Computed values

rev-vdW-DF2 predicts that an ordered monolayer of the carboxylic acid C11H5F17O2 (R-COOH → RCOO* + H*, R = 1H,1H,2H,2H-perfluorodecyl, H* on a surface anion) on bare tetragonal SrTiO3(001), TiO2-ended (2.2 molecules/nm², 2 per cell) (remark: this kind of calculation missed its lab check; such tilts were far too large) has a mean polar angle of the tail axes w.r.t. the surface normal of 58.5 deg.

rev-vdW-DF2 gives an ordered monolayer of the phosphonic acid C11H26NO3P (R-PO(OH)2 → RPO3H* + H*, R = 11-aminoundecyl, H* on a surface anion) on bare anatase TiO2(101) slab (3.45 molecules/nm², 2 per cell) (remark: this kind of calculation missed its lab check; such tilts were far too large) a mean polar angle of the tail axes w.r.t. the surface normal of 52.5 deg.

rev-vdW-DF2 predicts that an ordered monolayer of the thiol C4H10S (R-SH → RS* + H*, R = butyl, H* on a surface anion) on clean GaN(10-10) surface (2.43 molecules/nm², 2 per cell) (remark: this kind of calculation missed its lab check; such tilts were far too large) has a mean polar angle of the tail axes w.r.t. the surface normal of 85 deg.

rev-vdW-DF2 predicts that an ordered monolayer of the phosphonic acid C6H2F5O3P (R-PO(OH)2 → RPO3H* + ½ H2, R = pentafluorophenyl) on adsorbate-free Ru(0001) surface (3.97 molecules/nm², 2 per cell) (remark: this kind of calculation missed its lab check; such tilts were far too large) has a mean polar angle of the tail axes w.r.t. the surface normal of 8.5 deg.

rev-vdW-DF2 gives an ordered monolayer of the carboxylic acid C12H22O2 (R-COOH → RCOO* + ½ H2, R = undec-10-enyl) on clean RuAl(110) surface (5.32 molecules/nm², 2 per cell) (remark: this kind of calculation missed its lab check; r2SCAN+rVV10's magnetism here may be an artefact; such tilts were far too large) a mean polar angle of the tail axes w.r.t. the surface normal of 28 deg.

rev-vdW-DF2 gives an ordered monolayer of the phosphonic acid C4H11O3P (R-PO(OH)2 → RPO3* + H2, R = butyl) on clean NiAl(110) surface (3.46 molecules/nm², 2 per cell) (remark: this kind of calculation missed its lab check; such tilts were far too large; the molecules pull a cation off the surface, and may etch it) a mean polar angle of the tail axes w.r.t. the surface normal of 56 deg.

rev-vdW-DF2 gives an ordered monolayer of the phosphonic acid C7H9O3P (R-PO(OH)2 → RPO3H* + ½ H2, R = benzyl) on bare TiN(100) (4.48 molecules per nm², 2 per cell) (remark: this kind of calculation missed its lab check; such tilts were far too large) a mean polar angle of the tail axes w.r.t. the surface normal of 36 deg.

rev-vdW-DF2 gives an ordered monolayer of C6H6O (R-OH → RO* + H*, R = phenyl, H* on a surface anion) on bare MgO(100) (4.55 molecules per nm², 2 per cell) (remark: this kind of calculation missed its lab check; such tilts were far too large; protons moved, so the layer isn't quite the equation's product) a mean polar angle of the tail axes w.r.t. the surface normal of 28 deg.